| Crystal | Space group | Case | Functional | Remark | Result |
|---|---|---|---|---|---|
| Zr9Si15Ge2C22 | P3 | close pair | HSE | doubtful | net spin magnetization integrated over the cell 0.000 μB |
| CoScZr<sub>2</sub> | - | (100)-oriented film, thickness ≈ 9 Å, indices referred to the ordered cell, Fe substituted for the outermost Co | r²SCAN | - | N(E) within ~0.2 eV of E<sub>F</sub> 1.062 states/eV per atom; spin polarization near E<sub>F</sub> -2.37 %; maximum site-projected spin moment 2.841 μB |
| F<sub>6</sub>ReZn | R-3, no. 148 | (11-20) slab, thickness t = 7.8 Å | GGA-PBEsol | - | surface formation energy 0.6 J m-2 |
| Fe2Pt3 | Fdd2 | (010) surface, 9.7 Å film | r²SCAN | doubtful: the cells may differ in a second way, such as a distortion that only some of them made, so their differences needn't come from the stated change | N(E) within ~0.2 eV of E<sub>F</sub> 0.738 states/eV per atom; spin polarization near E<sub>F</sub> -59.25 %; maximum site-projected spin moment 3.343 μB |
| FeNiPt<sub>2</sub> | C2/m, no. 12 | - | LDA | - | net spin moment 1.2 μB per atom |
| AsRhSr | P6<sub>3</sub>/mmc, no. 194 | neutral Sr interstitial, 24-atom supercell, elemental reference states | r²SCAN | - | formation enthalpy 2.9 eV |
| AgCuLi<sub>4</sub> | Amm2, no. 38 | - | r²SCAN | - | density 3.634 g/cm³; nearest-neighbor distance averaged over all atoms 2.707 Å; lattice parameter along the a axis 4.536 Å; b lattice parameter 2.760 Å; c-axis length 14.54 Å; average distance d<sub>avg</sub> from Ag to the 12 nearest atoms 2.805 Å |
| CoCu<sub>3</sub>Mn<sub>2</sub>Ni<sub>2</sub> | Fmmm, no. 69 | - | BEEF-vdW | - | net spin moment 1.2 μB per atom |
| Al<sub>3</sub>As<sub>2</sub>InSb<sub>2</sub> | Cmm2, no. 35 | Zn at the Al position (site 1 of 2), 1 in every 12 substituted | r²SCAN | - | lattice parameter along the a axis 8.485 Å; b lattice parameter 8.521 Å; c-axis length 6.033 Å; average bond length at the dopant site (4 nearest neighbors) 2.559 Å; ΔV/V (per-atom volumes) -0.264 % |
| BaLa<sub>2</sub>O<sub>6</sub>Ru | R-3, no. 148 | - | HSE | doubtful | calculated largest gap near E<sub>F</sub> 2.109 eV |
| RbSTl | C2/m, no. 12 | (110) slab, thickness t = 16.8 Å | MS1 | - | calculated direct gap E<sub>g</sub>,dir 1.556 eV |
| BaMgAuAg | R3m | (11-20) surface, 7.1 Å film | r²SCAN+SOC | doubtful: it includes the strain energy of another functional's geometry | surface formation energy 0.7 J m-2 |